HSE06@PBE gives SnGeSSe<sub>3</sub> (Cm) a calculated E<sub>g</sub> of 0.7 eV.

HSE06@PBE gives MgPbSSe(11-20) (R3m) (8.1 Å slab) a calculated E<sub>g</sub> of 2.6 eV.

GW (G0W0@PBEsol) gives ScInAl<sub>2</sub>O<sub>6</sub> (R3) a calculated E<sub>g</sub> of 5.3 eV.

GW (G0W0@PBE) predicts that KNaTaNbO6 (Pmmm) has a calculated E<sub>g</sub> of 2.9 eV.

LDA predicts that MgZnSe<sub>2</sub> (Cm) has a calculated E<sub>g</sub> of 1.4 eV.

r²SCAN predicts that zinc-blende SnC (F-43m) has a calculated E<sub>g</sub> of 0.9 eV.

r²SCAN predicts that MgBiSbO<sub>6</sub> (P4<sub>2</sub>nm) (remark: doubtful) has a calculated E<sub>g</sub> of 0.8 eV.

WC predicts that ScInN<sub>2</sub> (Pmmn) has a calculated E<sub>g</sub> of 1.7 eV.